Simulation summary

Task: estimate the DFT (PBE) result for triclinic RbAgIn₂Br₈ in P1̄ (at 2 GPa).
Answer: calculated lowest direct bandgap 0.904 eV

Q: What does LDA (VWN) give for a two-dimensional structure of NbMoSe₄ (under an in-plane biaxial strain of +0.8%)?
A: The density of states within about 0.2 eV of the Fermi energy is 0.636 states/eV per atom.